HSE06 run on InScAl2O6 (P2_1/c), +1% (001) biaxial strain finished: calculated band gap Eg = 3.33 eV
PBEsol run on WMoO6 (P21) (remark: doubtful) finished: average electron effective mass = 0.47 mₑ
PBE run on FeCoB2 (Amm2) finished: calculated band gap Eg = 0.00 eV
AM05 run on VWC2 (Pmm2) finished: calculated band gap Eg = 0.00 eV
PET-OMat-S (machine-learned potential) run on HfMoN2 (P-3m1), -3% biaxial strain in the (0001) plane finished: strain energy per atom = 21.87 meV atom⁻¹, mean biaxial stress (tension positive) = -11.55 GPa
PBEsol run on fluorite-type PtSn2 (Fm-3m) finished: cell length a = 6.457 angstrom, density ρ = 10.67 g/cm^3, mean nearest-neighbour distance = 2.796 angstrom [experiment: a = 6.433 Å (C1)]
PBEsol run on AgLiTa2O6 (R3) (remark: doubtful: it includes the strain energy of another functional's geometry) finished: enthalpy of formation = -2.38 eV/atom
r2SCAN+D4 run on Al3GaP4 (P-43m), +1.6% biaxial strain in the (111) plane finished: hole effective mass mh* harmonically averaged over directions = 0.329 mₑ